{"formula": "(101) surface of α-cristobalite SiO2 with a single-silanol density of 4.9 nm⁻²", "case": "surface O atom (bonded to Si, and to Al of the adsorbate; 0.4 Å below the adsorbate-free surface's top heavy atom) beside the adsorbed product of the step Al-O-H* + HfCl4 → Al-O-HfCl3* + HCl (earlier: AlMe3 monomer binds at O-H and loses Me as CH4, then H2O replaces the grafted group's Me with OH, releasing CH4 (twice)), coverage 0.61 per nm²", "xc": "PBEsol ΔSCF on r2SCAN+rVV10 geometries", "remark": "its lab check passed, but had no case like this; the product may have lower forms", "core-level O 1s binding energy (from the vacuum level of the adsorbate-free surface, calibrated to one measured line) [eV]": 536.96, "core-level O 1s binding-energy shift (relative to the substrate's own line) [eV]": -0.98}
{"formula": "amorphous HfO2 with 6.7 OH per nm²", "case": "O atom (in CO2; bonded to C, and to Hf of the surface) of reacted CO2 (turned into CHO3 (with OH from the slab, on Hf)), coverage 0.84 per nm²", "xc": "PBEsol ΔSCF on r2SCAN+rVV10 geometries", "remark": "its lab check passed, but had no case like this; one small patch, and a learned potential made the glass; other products may be lower", "core-level O 1s binding energy (from the vacuum level of the adsorbate-free surface, calibrated to one measured line) [eV]": 536.28, "core-level O 1s binding-energy shift (relative to the substrate's own line) [eV]": 1.77}
{"formula": "hydroxylated α-Al2O3(0001) slab carrying 15.3 bridging OH groups per square nanometer of surface", "case": "surface O atom (bonded to 2 Al, and to Si of the adsorbate; accepting an H bond from O; 0.2 Å above the adsorbate-free surface's top heavy atom) beside the adsorbed product of the step O-H* + SiMe3Cl → O-SiMe3* + HCl, coverage 0.73 per nm²", "xc": "r2SCAN ΔSCF on r2SCAN+rVV10 geometries", "remark": "its lab check passed, but had no case like this; the product may have lower forms", "core-level O 1s binding energy (from the vacuum level of the adsorbate-free surface, calibrated to one measured line) [eV]": 534.92, "core-level O 1s binding-energy shift (relative to the substrate's own line) [eV]": 0.68, "initial-state part of the O 1s shift (relative to the substrate's own line) [eV]": 0.47, "final-state (screening) part of the O 1s shift (relative to the substrate's own line) [eV]": 0.21}